According to r²SCAN+rVV10, C8H9NOS (space group P-1) has a mean Bader atomic volume of carbon of 10.1 Å^3, a mean Bader atomic volume of hydrogen of 6.0 Å^3, a mean Bader atomic volume of oxygen of 13.3 Å^3, a mean Bader atomic volume of nitrogen of 13.6 Å^3 and a mean Bader atomic volume of sulfur of 29.9 Å^3.
At the DFT (r2SCAN) level, Nb2PtGa (space group Pmmm) shows a mean Bader atomic volume of niobium of 14.5 Å^3, a mean Bader atomic volume of platinum of 20.6 Å^3 and a mean Bader atomic volume of gallium of 15.4 Å^3.
At the DFT (r2SCAN) level, Ga6Ta5V5 (space group Pm) shows a mean Bader atomic volume of tantalum of 17.1 Å^3, a mean Bader atomic volume of vanadium of 11.4 Å^3 and a mean Bader atomic volume of gallium of 16.8 Å^3.
At the DFT (r2SCAN) level, MnOSeSr (space group P21/m) shows a mean Bader atomic volume of strontium of 19.5 Å^3, a mean Bader atomic volume of manganese of 14.1 Å^3, a mean Bader atomic volume of oxygen of 17.5 Å^3 and a mean Bader atomic volume of selenium of 38.1 Å^3.
According to r²SCAN+rVV10, ordered Mg0.5Zn0.5Te0.5Se0.5 (space group R3m) has a mean Bader atomic volume of magnesium of 7.1 Å^3, a mean Bader atomic volume of zinc of 16.1 Å^3, a mean Bader atomic volume of tellurium of 43.5 Å^3 and a mean Bader atomic volume of selenium of 42.5 Å^3.
According to r²SCAN+rVV10, Ag2Se4Ta (space group P-42m) has a mean Bader atomic volume of silver of 22.9 Å^3, a mean Bader atomic volume of tantalum of 15.0 Å^3 and a mean Bader atomic volume of selenium of 34.3 Å^3.
At the DFT (r2SCAN) level, CCoTm (space group P42/mmc) shows a mean Bader atomic volume of thulium of 14.2 Å^3, a mean Bader atomic volume of cobalt of 16.2 Å^3 and a mean Bader atomic volume of carbon of 13.2 Å^3.
At the DFT (r2SCAN) level, Zr2Co2Ir (space group Immm) shows a mean Bader atomic volume of zirconium of 13.6 Å^3, a mean Bader atomic volume of cobalt of 14.4 Å^3 and a mean Bader atomic volume of iridium of 22.7 Å^3.
At the DFT (r2SCAN) level, Cu3Ni13 (space group Amm2) shows a mean Bader atomic volume of nickel of 10.7 Å^3 and a mean Bader atomic volume of copper of 10.6 Å^3.
According to DFT (r2SCAN), Sr2CaAu (space group Cmcm) has a mean Bader atomic volume of strontium of 28.6 Å^3, a mean Bader atomic volume of calcium of 37.7 Å^3 and a mean Bader atomic volume of gold of 59.4 Å^3.
According to DFT (r2SCAN), ZrVAs (space group Pnma) has a mean Bader atomic volume of zirconium of 15.1 Å^3, a mean Bader atomic volume of vanadium of 13.2 Å^3 and a mean Bader atomic volume of arsenic of 21.8 Å^3.
At the DFT (r2SCAN) level, Ga3Y2Zn (space group Imm2) shows a mean Bader atomic volume of yttrium of 16.5 Å^3, a mean Bader atomic volume of zinc of 19.8 Å^3 and a mean Bader atomic volume of gallium of 22.8 Å^3.
According to DFT (r2SCAN), AgMgZn2 (space group Pmmn) has a mean Bader atomic volume of magnesium of 5.9 Å^3, a mean Bader atomic volume of silver of 22.5 Å^3 and a mean Bader atomic volume of zinc of 17.8 Å^3.
At the r²SCAN+rVV10 level, barium bromosilicate (Ba5SiO4Br6) (space group C2/c) shows a mean Bader atomic volume of barium of 26.1 Å^3, a mean Bader atomic volume of silicon of 2.9 Å^3, a mean Bader atomic volume of oxygen of 17.3 Å^3 and a mean Bader atomic volume of bromine of 37.5 Å^3.
At the DFT (r2SCAN) level, Sr2ZnSi2O7 (space group P-421m) shows a mean Bader atomic volume of strontium of 17.1 Å^3, a mean Bader atomic volume of zinc of 10.6 Å^3, a mean Bader atomic volume of silicon of 2.9 Å^3 and a mean Bader atomic volume of oxygen of 16.4 Å^3.
According to r²SCAN+rVV10, AgSe3Te2 (space group I4/mmm) has a mean Bader atomic volume of silver of 18.9 Å^3, a mean Bader atomic volume of tellurium of 29.2 Å^3 and a mean Bader atomic volume of selenium of 25.1 Å^3.
According to DFT (r2SCAN), FeRh14Zn (space group Amm2) has a mean Bader atomic volume of iron of 10.2 Å^3, a mean Bader atomic volume of rhodium of 14.1 Å^3 and a mean Bader atomic volume of zinc of 10.5 Å^3.
According to DFT (r2SCAN), In2Pt2Y (space group P4/nmm) has a mean Bader atomic volume of yttrium of 16.8 Å^3, a mean Bader atomic volume of platinum of 25.8 Å^3 and a mean Bader atomic volume of indium of 19.3 Å^3.
According to r²SCAN+rVV10, C16H18O3 (space group P21) has a mean Bader atomic volume of carbon of 9.2 Å^3, a mean Bader atomic volume of hydrogen of 6.3 Å^3 and a mean Bader atomic volume of oxygen of 15.5 Å^3.
At the DFT (r2SCAN) level, Al9NiSr (space group P63/mmc) shows a mean Bader atomic volume of strontium of 19.4 Å^3, a mean Bader atomic volume of nickel of 30.3 Å^3 and a mean Bader atomic volume of aluminum of 16.5 Å^3.
At the r²SCAN+U level, Fr3Ni2O4 (space group P21/m) shows a mean Bader atomic volume of francium of 35.3 Å^3, a mean Bader atomic volume of nickel of 12.4 Å^3 and a mean Bader atomic volume of oxygen of 14.4 Å^3.
According to DFT (r2SCAN), Cr4FeTa5 (space group P4/mmm) has a mean Bader atomic volume of tantalum of 15.9 Å^3, a mean Bader atomic volume of chromium of 13.3 Å^3 and a mean Bader atomic volume of iron of 14.3 Å^3.
According to DFT (r2SCAN), InLa3Li3Si2 (space group P-62m) has a mean Bader atomic volume of lithium of 4.1 Å^3, a mean Bader atomic volume of lanthanum of 26.1 Å^3, a mean Bader atomic volume of indium of 55.3 Å^3 and a mean Bader atomic volume of silicon of 39.7 Å^3.
At the r²SCAN+rVV10 level, AuBa2P2 (space group C2/m) shows a mean Bader atomic volume of barium of 26.9 Å^3, a mean Bader atomic volume of gold of 25.8 Å^3 and a mean Bader atomic volume of phosphorus of 28.5 Å^3.